First-principles data

When CH3CCHC(CH3)O adsorbed on Al-terminated NiAl(100) is calculated with r2SCAN+rVV10//rev-vdW-DF2 (remark: the same calculation in rev-vdW-DF2 missed its lab check), the E_form (ref. CH4(g), H2O(g), H2(g)) is 3.06 eV. We ran r2SCAN+rVV10 on Ge(100)-(2×1) surface with every dimer terminated by one H per atom, loaded with 1.6 HCl/nm² (1.28 nm² cell) (remark: a rebuilt layer, which a real surface needn't reach) and found that its mean net atomic charge (Bader) of added Cl with 1 Ge neighbors is -0.56 e and its mean length of the Cl-Ge bonds formed by added Cl with Ge coordination number 1 is 2.190 Å. When the reaction AlH(CH3)2Cl* → Al(CH3)2Cl* + H* on Al-terminated Al3Ta(110) is calculated with harmonic transition-state theory on optB88-vdW//rev-vdW-DF2 (remark: the same calculation in rev-vdW-DF2 missed its lab check on barriers), the log10(kf/s⁻¹) at 200 °C is 5.9, the log10(kf/s⁻¹) at 300 °C is 6.9, the log10(kf/s⁻¹) at 400 °C is 7.6 and the log10 of the reverse rate constant in s⁻¹ at 300 °C, per site at unit coverages is 9.3. When the (H_i + B_In) complex in zinc-blende InP (charge 0, spin 1/2, about C3v symmetry, nucleus: In with 4 P at 2.55 to 2.58 Å, 6.67 Å from the atom with the most spin, mean of 3 alike) is calculated with PBEsol on HSE06 geometries (remark: this charge is never the stable one), the net unpaired spin inside the atomic Voronoi polyhedron is 0.010 electrons. When the reaction B-N + H2S → B-SH + H-N of one molecule with one B-N bond in sp²-bonded a-BN (at one 1.46 Å bond picked as typical, with the attacked B bonded to 3 N, and the leaving N to 3 B at angles of 121° and 129° to the bond) is calculated with PBE0-D3(BJ) on r2SCAN+rVV10 geometries (remark: barely checked against measurements; the glass is a bond-switching model; probably about 0.2 eV too low, to judge by coupled cluster on molecules), the E(TS) − E(free molecule) − E(empty glass) is 1.20 eV and the reaction barrier measured from the molecule's most stable state beside the bond is 1.70 eV. When the aqueous conversion of [Zr(C2O4)2(OH)(H2O)3]⁻ (dodecahedral, singlet, ligand bound by 4 carboxyl O) to [Zr(C2O4)2(OH)(H2O)2]⁻ (pentagonal bipyramidal, singlet, ligand bound by 4 carboxyl O) (balanced by liquid water; ligand, in any protonation state: oxalate) is calculated with PBE0-D3(BJ)/SMD//B3LYP-D4 with no outer waters (remark: not checked against measurements), the standard-state Gibbs free energy change (25 °C) is -19.6 kJ mol⁻¹. When the reaction Hf* + F* + Al(CH3)3(g) → Hf(CH3)* + AlF(CH3)2(g) at a top Hf atom (originally bonded to 6 F) on HfF4(-111) (1.78 nm² cell) is calculated with HSE06-D3(BJ)//r2SCAN+rVV10 (remark: not checked against measurements), the reaction energy of the ligand's uptake is 0.23 eV. When the reaction HfH(cyclo[CCHCHCHCH])Cp(NH)Cl* → HfH(cyclo[CCHCHCHCH])Cp(NH)* + Cl* on Hf/N-terminated HfN(100) is calculated with RPBE//rev-vdW-DF2 (remark: this method puts whole depositions too far uphill), the ΔrE for separately adsorbed species is -0.35 eV. When a C atom (in C2CoNO3; bonded to O and Co; one of 2 alike) of the adsorbed product of the step Co(CO)3(NO) → Co(CO)2(NO)* + CO on hydroxyl-covered monoclinic HfO2(-111) with OH densities of 2.3 nm⁻² (terminal) and 2.3 nm⁻² (bridging) (coverage 0.76 per nm²) is calculated with r2SCAN on r2SCAN+rVV10 geometries (remark: the product may have lower forms; less sure, as electrons probably drifted into a level that the hole pulls down), the net Bader charge of the core-ionized carbon atom, core-hole charge included is 0.39 e and the Bader electrons gained by the adsorbate upon core-hole creation (overestimates the charge transfer) is 0.21. When a Si dangling bond (backed by three O) with added H near the interface of SiO2 on Si(001) under 1.5% biaxial tension (3.6 Å into the amorphous SiO2 from interface 2) is calculated with hybrid DFT (HSE06) (remark: one site in one model), the integrated spin density in charge state 0 is 0.00 Bohr magnetons. We ran PBEsol ΔSCF on r2SCAN+rVV10 geometries on a C atom (in C4H10Al; bonded to 2 H, C and Al; one of 2 alike) of the adsorbed product of the step AlEt3 → AlEt2* + Et* on pristine TiN(100) (coverage 0.86 per nm²) (remark: not checked against measurements; the product may have lower forms) and found that its core-level C 1s binding-energy shift (relative to C bonded to 2 H, C and Al in gaseous AlEt3, after adding the adsorbate-free surface's work function) is -2.18 eV. We ran PBEsol on r2SCAN+rVV10 geometries on perovskite BaTiO3 with 2 Na for Ba and 1 O vacancy in 8 formula units (lowest arrangement found, stress-free, space group Pm, pseudocubic axes a ≤ b ≤ c) (remark: not checked against measurements) and found that its site-averaged aa component of the Ti Born effective charge tensor is 6.83 e, its avg. Ti Born effective charge (BEC, bb component) is 5.79 e, its mean Z*cc(Ti) is 5.61 e, its site-averaged aa component of the O Born effective charge tensor is -3.17 e, its avg. O Born effective charge (BEC, bb component) is -2.84 e and its mean Z*cc(O) is -2.78 e.